Simulation summary

According to r2SCAN, Ta4AlGe (I422) has a unit-cell edge length a of 6.287 Å and a c-axis lattice parameter of 5.113 Å. As measured, ZrS2 (hexagonal, P-3m1) has a formation enthalpy of -577.4 kJ/mol (298 K). According to r2SCAN+rVV10, zirconium disulfide (P21/m) has a heat of formation of -1.9 eV/atom. At the HSE12s level, a neutral Pd-site vacancy (VPd) in YPdGa2Al4 (P4/mmm) (32-atom cell) shows a density of electronic states g(E) within roughly 0.4 eV on either side of the Fermi level of 0.204 states/eV per atom. At the PBEsol level, Al3GaSe2S2Te2 (P1) shows a heat of formation of -0.7 eV/atom. According to HSE12s+SOC, the (11-20) face of In2Ga3PSb4 (R3m) (8.7 Å film) (remark: doubtful: it includes the strain energy of another functional's geometry) has a surface energy γ of 0.4 J m⁻². According to LDA, Cd2SSe (I41/amd) has a density of electronic states g(E) within roughly 0.2 eV on either side of the Fermi level of 0.293 states/eV per atom. At the PET-MAD-S 1.6 (machine-learned potential) level, Ta2Mo5 (I4/mmm) shows an isotropic shear modulus μ (Hill approximation) of 95.49 GPa, a Young's modulus E in the Hill approximation of 243.1 GPa, a single-crystal elastic constant C11 of 322.8 GPa, a single-crystal elastic constant C12 of 105.9 GPa, a single-crystal elastic constant C13 of 108.9 GPa and a single-crystal elastic constant C33 of 313.3 GPa. At the TASK level, ScZrInGa (P4mm) (remark: doubtful) shows a Fermi velocity averaged over the Fermi surface of 3.096 10⁵ m/s. According to r2SCAN, Ir substituting for Mg in karrooite (MgTi2O5) (Cmcm) (1 in 6) has a maximum site-projected spin moment of 0.079 Bohr magnetons. At the r2SCAN level, Mg3Lu4Co2 (P2/m) shows a crystal density of 7.382 g/cm^3, a ⟨dNN⟩ of 2.707 Å, a unit-cell edge length a of 7.415 Å, a b-axis lattice constant of 3.575 Å, a c-axis lattice parameter of 8.044 Å and an angle β between the conventional lattice vectors a and c of 110.0 degrees. At the MACE-MPA-0 (machine-learned potential) level, MgPb6S7 (C2/m) shows an isotropic shear modulus μ (Hill approximation) of 20.53 GPa, a Young's modulus E in the Hill approximation of 53.11 GPa, a Poisson's ratio νH in the Hill approximation of 0.293, a polycrystalline longitudinal elastic wave velocity vl of 3.222 km/s, an aggregate shear-wave velocity VS of 1.742 km/s and a Debye temperature ΘD from the average sound velocity of 195.0 K. According to MACE-MPA-0 (machine-learned potential), substitutional Hf on the Nb site (HfNb) in TaNb2MoCo8 (P-4m2) (1 in 4) has a substitution energy E_sub of -0.6 eV. At the HSE06 level, the (11-20) face of Mo2AlC (R3m) (7.5 Å film) shows a calculated VBM–CBM gap of 0.0 eV. At the r2SCAN+D3(BJ)-ATM level, the (101) face of Cu2ZnI4 (I-42m) (15.9 Å film) shows a VBM depth below vacuum of 5.4 eV. At the HSE06 level, a neutral Se-site vacancy (VSe) (next to 2 Pt and 1 Te) in a sheet of PtTeSe4 (36-atom cell) shows a calculated energy separation between the highest filled and lowest empty states of 0.525 eV. At the HSE06 level, molybdenum (Im-3m) shows a density of electronic states g(E) within roughly 0.4 eV on either side of the Fermi level of 0.492 states/eV per atom. At the PET-OMat-S (machine-learned potential) level, a neutral Y interstitial in Y6ZnGeN8 (P-42m) (32-atom cell, from the pure elements) shows an E_form of -1.0 eV. At the r2SCAN level, a neutral S-on-Ag antisite (SAg) in NaAgGa2S4 (I-4) (32-atom cell) shows an average displacement of first-nearest-neighbor atoms away from the defect site of 0.067 Å and a maximum displacement of a host atom from its unrelaxed position of 0.402 Å. According to PBEsol, the (11-20) surface of Sr2Au2PAs (P-6m2) (4.4 Å film) has a surface energy γ of 0.9 J m⁻². According to HSE06, the (11-20) face of Cr2SbTe6 (P-31m) (3.5 Å film) (remark: not the ground state; doubtful: it includes the strain energy of another functional's geometry) has a surface energy γ of 0.3 J m⁻². According to LAK, substitutional N on the O site (NO) (4-fold site) in NaC2O2 (P21/c) (6.25% N) has a calculated energy separation between the highest filled and lowest empty states of 1.181 eV. According to HLE16, a neutral In-site vacancy (VIn) (site 2 of 4) in In4Ga3P6As (Imm2) (28-atom cell) (remark: doubtful) has a cell spin magnetic moment of 2.973 Bohr magnetons. According to HSE06, a neutral Cl self-interstitial (Cl_i) in Cs2SeF2Cl4 (I4/mmm) (36-atom cell) (remark: doubtful: the cell, or its vacuum, may be too small for this result) has a calculated largest eigenvalue gap in the neighborhood of the Fermi level of 1.245 eV. According to r2SCAN, the (100) face of ScGaAl (Pnma) (9.9 Å film) has a density of electronic states g(E) within roughly 0.2 eV on either side of the Fermi level of 0.693 states/eV per atom.